First-principles data

1. VC (space group Fm-3m), O migration by the interstitial mechanism, at rest O takes a site of C and pushes that atom out: r²SCAN + harmonic transition-state theory (remark: not checked against measurements; run without spin, though r2SCAN would give the crystal moments; a lower path may have been missed; most of the impurity would be trapped at vacancies, so a measured diffusivity would be lower) log₁₀ D (D in m²/s) at 100 °C -60.7, log₁₀ D (D in m²/s) at 400 °C -36.8, log₁₀ D (D in m²/s) at 800 °C -25.7, effective activation energy of diffusivity, −k_B d(ln D)/d(1/T), at 400 °C 3.97 eV, log10 of the diffusion pre-exponential factor D_0 (m²/s) at 400 °C -7.1
2. α-quartz SiO₂(0001) covered with geminal silanols at a density of 9.7 nm⁻², band of the antisymmetric deformation of CH3 bonded to Si (6 modes per cell) at the reacting site after the step O-H* + SiMe3(NMe2) → O-SiMe3* + HNMe2, slab model with a cell area of 1.4 nm²: r²SCAN+rVV10 (remark: such values missed their lab check in r2SCAN+rVV10; the product may have lower forms) lowest harmonic normal-mode frequency within the band 1435 1/cm, upper end of the band's harmonic frequency range 1459 1/cm
3. BP (F-43m) with C on 1.56% of the P sites (6.7×10²⁰ cm⁻³), periodic array of neutral dopants, at the undoped r2SCAN lattice, no spin-orbit coupling: LAK on r²SCAN geometries (remark: not checked against measurements) ΔE_V on doping (host-core aligned) 0.070 eV, remaining spectral weight at the top of the valence band 98 %, atom-projected weight of C at the valence band edge E_V 1.5 %, host-core-aligned shift of the conduction band minimum (CBM) with doping 0.052 eV, spectral weight P_Km(k) of the conduction band edge state 99 %, C character of the CBM 0.1 %
4. Rh(111) with no preadsorbed species, band of the Ti-Cl stretch of Cl bonded to Ti (one mode per cell) at the reacting site after the step TiCl4 → TiCl3* + Cl*, slab model with a cell area of 1.0 nm²: DFT-PBEsol (remark: not checked against measurements; the product may have lower forms) IR intensity per cell with the field normal to the surface 33 km/mol
5. reaction Ti(CH3CH(CH3)O)4* → Ti(CH3CH(CH3)O)3(CH3C(CH3)O)* + H* on Si/Ti-terminated Ti5Si3(0001): harmonic transition-state theory on rev-vdW-DF2 (remark: this method missed its lab check on barriers; the program warned about an electronic state) log10 of the forward rate constant in s⁻¹ at 200 °C 8.6, log10 of the forward rate constant in s⁻¹ at 300 °C 9.4, log10 of the forward rate constant in s⁻¹ at 400 °C 9.9, log10 of the reverse rate constant in s⁻¹ at 300 °C, per site at unit coverages 4.9, log10 of the reaction probability per gas-surface collision at 300 °C 0.0
6. a-HfO₂ with F coverage of 6.7 nm⁻², surface Hf atom (bonded to 3 O and 3 F, and to Cl of the adsorbate; 2.7 Å below the adsorbate-free surface's top heavy atom) beside intact adsorbed AlCl3, adsorbed at a surface density of 0.84 × 10¹⁴ per cm²: PBEsol ΔSCF on r²SCAN+rVV10 geometries (remark: its lab check passed, but had no case like this; one small patch, and a learned potential made the glass; the surface is metastable, as it has a lower form; its calibration, in a metal, may not carry over; less sure for a transition metal in a compound) E_B(Hf 4f7/2) (adsorbate-free surface E_vac = 0, calibrated to one experimental line) 22.28 eV
7. aqueous-phase rupture of the Zr–N linkage in ZrF₃-NH₂, a molecular model of surface-oxidised zirconium nitride, by water alone, hydrolysis pathway, in pure water, 3 extra water molecules treated explicitly: r²SCAN-D4/SMD//B3LYP-D4 (remark: this method missed its lab check; the change with temperature is unreliable; the metal has fewer neighbors than in many solids, so may react far more easily than its film; the metal may hold too few waters; ωB97M-V's barriers on metals are below measured ones) base-10 logarithm of the per-bond Eyring rate (s⁻¹) in neat water at 80 °C 5.8, base-10 logarithm of the per-bond Eyring rate (s⁻¹) in neat water at 160 °C 7.0
8. gaseous sulfur tetrafluoride (SF4), F atom (bonded to S; F-S 1.56 Å; one of 2 alike), one molecule in free space: CCSD(T) with a fixed core hole on r²SCAN+rVV10 geometries F 1s BE shift (reference: F attached to H in HF vapor) 0.93 eV
9. the reaction N2H4* → 2 NH2* on Mo(110) precovered with 6.2 I per nm², 1.12 nm² cell: rev-vdW-DF2 (remark: this method missed its lab check on clean surfaces' barriers; only an estimate, as no saddle converged) activation barrier relative to the adsorbed reactant 0.69 eV, E_a,rev (from separately adsorbed products) 3.17 eV, coverage-induced shift of the transition-state energy from its clean-surface value, both relative to the gas phase 1.01 eV
10. the aqueous cleavage of the Si-O bond of Si(OH)F2-OSiH3 (a cluster model of SiO2) by HF, 6 further explicit waters, etchant at 1 mol/L, associative path: ωB97M-V/SMD//B3LYP-D4 (remark: this method missed its lab check) ΔE_el(separated reactants → reactant complex) -39.8 kJ mol⁻¹, ΔE‡_el (separated reactants → TS1, Si-F bond formation) -34.6 kJ mol⁻¹, ΔE_elec of the first intermediate (adduct) vs. separated reactants -73.8 kJ mol⁻¹, electronic energy of TS2 (H transfer) relative to the separated reactants -36.6 kJ mol⁻¹, electronic energy of the adduct intermediate IM2 with respect to the separated reactants -37.7 kJ mol⁻¹, electronic energy of the silicon–oxygen bond cleavage transition state (TS3) referenced to the infinitely separated reactants -23.5 kJ mol⁻¹
11. cubic lanthanum sesquioxide, B substituting for O: DD-RSH-CAM distance between B and its nearest neighbor O in the +1 charge state 1.38 Å, B dopant offset from the lattice site at q = +1 2.51 Å, distance between B and its nearest neighbor O in the -1 charge state 1.55 Å, B dopant offset from the lattice site at q = -1 1.93 Å, distance between B and its nearest neighbor La in the -2 charge state 2.45 Å, B dopant offset from the lattice site at q = -2 0.46 Å
12. initially bare VN(100), after replacing 3.0 N per nm² by 3 Cl each, removal of one surface atom as V(g), 0.67 nm² cell: rev-vdW-DF2//r²SCAN+rVV10 (remark: not checked against measurements; a rebuilt layer, which a real surface needn't reach; an upper bound; its electronic state is in doubt) energy required for removal at the least strongly held site found, any ligands being taken from the surface 6.44 eV
13. F₂ on Ge(100)(2×1) with a single OH and a single H on each dimer, the OH groups aligned on one side of the row, coverage 0.78 per nm², reacted: split into 2 × F (on Ge), 1 F-F bond opened: RPBE-D3//r²SCAN+rVV10 (remark: not checked against measurements) adsorption energy with surface reaction, referenced to the gas-phase molecule (exothermic negative) -5.88 eV
14. amorphous InGaO_x (In/Ga = 1/5), In atom (bonded to 6 O; 4.00 Å from the defect) at an O vacancy holding one H (charge +1; as H on metal; the missing O was bonded to 1 In and 2 Ga; nearest metals Ga at 2.0 Å, In at 2.1 Å, Ga at 3.0 Å, Ga at 3.1 Å and Ga at 3.6 Å): LAK on r²SCAN geometries (remark: such values missed their lab check, which had only other elements; a learned potential made the glass) ¹¹⁵In nuclear quadrupole coupling constant (C_Q) 188 MHz
15. zinc-blende CdTe (space group F-43m), Cl on Te's site next to P on Te's site, charge 0, Cs symmetry, local vibrational mode: the 3rd highest of 4, mainly a stretch of Cd-P: PBEsol at r²SCAN's lattice vibrational wavenumber in the harmonic approximation using a cell with 64 sites and a single k point 275 1/cm
16. amorphous GaZnO_x (Ga/Zn = 5/1), O atom (bonded to 3 Ga; 3.41 Å from the defect) at interstitial H (charge -1; as H on metal; nearest metals Ga at 1.5 Å, Zn at 2.1 Å, Ga at 2.5 Å, Ga at 2.8 Å and Ga at 2.9 Å): HSE06 on r²SCAN geometries (remark: such values missed their lab check; a learned potential made the glass; usually not the lowest form at this charge) ¹⁷O NMR quadrupolar coupling parameter C_Q 3.68 MHz
17. Pd₂Si (dipalladium silicide) (space group P6̄2m), isolated [21̄1̄0] nanowire with a diameter of 0.87 nm, made, Pd₁₈Si₉ per period, 27 atoms in total: DFT (r2SCAN) fraction of bulk bonds broken in the ideal cut (bond cutoff 3.06 Å) 30 %, fraction of atoms with CN < CN_bulk in the ideal bulk-truncated structure 74 %
18. HfO₂:La,Y (P21/c monoclinic), La on 3.12% and Y on 3.12% of cation sites, compensating vacancies on 1.56% of O sites, zero external stress, random alloy modelled by one Hf₃₀LaYO₆₃ SQS: r²SCAN+rVV10 ECN(La) 5.8, average bond length l_av of La 2.359 Å, ECN(Hf) 6.6, average bond length l_av of Hf 2.125 Å, ECN(Y) 6.8, average bond length l_av of Y 2.250 Å
19. near-interface dangling-bond defect on a C atom bonded to three Si atoms, in SiO₂ on the polar (0001)/(000-1) surfaces of 4H-SiC, 0.8 Å into the 4H-SiC from interface 2, the C face, (000-1), of 4H-SiC against SiO2, total charge +1, reaction: C-H → bare C + H on a nearby anion: DFT (r2SCAN) (remark: one path at one site in one model; the products have a lower arrangement; only H's modes are counted; the same calculation in HSE06 missed its lab check) ΔZPE of the forward barrier for H -0.140 eV, ZPE(TS) − ZPE(initial state), D isotope -0.099 eV, ZPVE correction to the reverse reaction barrier with H -0.146 eV, ZPE(transition state) − ZPE(final state) for deuterium -0.104 eV, zero-point energy correction to the reaction energy, with hydrogen 0.007 eV, ZPE correction to ΔE_rxn with D in place of H 0.005 eV
20. ZrSiO₄ (zirconium(IV) silicate) (space group I4₁/amd), pair made of N substituting for O and F substituting for O, charge +1, spin 1/2, about Cs symmetry, nucleus: Zr with 6 O at 2.07 to 2.25 Å, 1 N at 2.22 Å and 1 F at 2.61 Å, 2.22 Å from the atom with the most spin: DD-PBE0 on HSE06 geometries (remark: the isotropic part lacks core polarization) axial hyperfine parameter b of ⁹¹Zr (defined by A∥ = a + 2b) 1.08 MHz
21. amorphous InGaZnO₄ bearing 6.9 OH groups per square nanometer, surface Ga atom (bonded to 3 O, and to N of the adsorbate; 1.2 Å below the adsorbate-free surface's top heavy atom) beside intact adsorbed Ga(NMe2)3, adsorbed at a surface density of 0.86 × 10¹⁴ per cm²: PBEsol ΔSCF on r²SCAN+rVV10 geometries (remark: its lab check passed, but had no case like this; one small patch, and a learned potential made the glass; the surface is metastable, as it has a lower form; a bond of the surface opens) Ga 2p3/2 binding energy shift relative to the substrate peak 0.47 eV
22. In-Ga-Zn oxide (amorphous, 1:1:2 metal atomic ratio), In atom (bonded to 5 O and 1 H; to 6 O without the defect; 2.40 Å from the defect) at an O vacancy holding one H (charge +1; as H on metal; the missing O was bonded to 2 In and 2 Zn; nearest metals Zn at 1.7 Å, In at 2.2 Å, In at 2.5 Å, Zn at 2.7 Å and Ga at 3.2 Å): LAK on r²SCAN geometries (remark: such values missed their lab check, which had only other elements; a learned potential made the glass) ¹¹⁵In nuclear quadrupole coupling constant (C_Q) 157 MHz
23. a-Al₂O₃ with F coverage of 7.2 nm⁻², N atom (bonded to 2 C and Si, and to Al of the surface; N-C 1.49 Å, N-Si 1.79 Å, N-surface Al 2.22 Å) of intact adsorbed SiMe2(NMe2)2, adsorbed at a surface density of 0.90 × 10¹⁴ per cm²: HSE06 ΔSCF on r²SCAN+rVV10 geometries (remark: not checked against measurements; one small patch, and a learned potential made the glass; the surface is metastable, as it has a lower form) N 1s binding energy shift relative to N bonded to 2 C and one Si in gas-phase SiMe2(NMe2)2 2.68 eV
24. amorphous In2O3, reaction In-O + H2 → In-H + H-O of one molecule with one In-O bond, at one 2.05 Å bond picked for a low product, with the attacked In bonded to 5 O, and the leaving O to 3 In at angles of 100° and 141° to the bond, with the molecule beside it, before it reacts: r²SCAN+rVV10 (remark: a learned potential made the glass) Bader charge on In at the site of attack 1.90 e, Bader charge on the leaving O atom -1.26 e, QTAIM charge of the molecule's attacking H atom -0.09 e, Bader charge on the transferred H atom 0.06 e